DFT results

GGA-PBEsol predicts that half-Heusler LiAlSn has a V/N of 21.6 Å3/atom.

r2SCAN meta-GGA gives ordered Ti3RuZn0.5Cd1.5 (space group I4mm) a V/N of 16.6 Å3/atom.

GGA-PBEsol gives monoclinic bismuth sesquioxide (at 10 gigapascals) a static dielectric constant of 31.7. Measurements on Bi2O3 (P21/c) at ambient pressure find a static permittivity of 18.2 (298 K, at 2 MHz).

HSE06 hybrid DFT gives BaSnWO6 (space group P312) a formation energy of -2.28 eV per atom.

HSE06 hybrid DFT gives Cr2Sn (space group I4/mmm) an incompressibility of 195 GPa.

r2SCAN meta-GGA gives MoMn2Al (space group Fm-3m) (-3% biaxial strain in the (001) plane) (remark: doubtful) a magnetic moment of 1.33 μ_B/atom.

r²SCAN+D3(BJ)-ATM gives Ga2Se5 (space group I4/m) a ⟨ε_∞⟩ of 9.542 and a n_avg (long-wavelength limit, mean over directions) of 3.089.

r2SCAN meta-GGA predicts that Cd2Zn3STe4 (space group R3m) has a V/N of 29.2 Å3/atom.

r2SCAN meta-GGA gives ordered Ge0.25Si0.75 (space group R-3) a V/N of 18.9 Å3/atom.

GGA-PBEsol predicts that Rb2BeCdAs2 (space group P-4m2) (remark: without LO-TO splitting) has a highest optical phonon frequency at Γ of 351 cm-1.

PET-OMat-S (machine-learned potential) predicts that SrZnGa (space group P63/mmc) has a V/N of 25.1 Å3/atom.

GGA-PBEsol gives PbSi7 (space group Cmm2) a density of electronic states g(E) within roughly 0.2 eV on either side of the Fermi level of 0.119 states/eV per atom.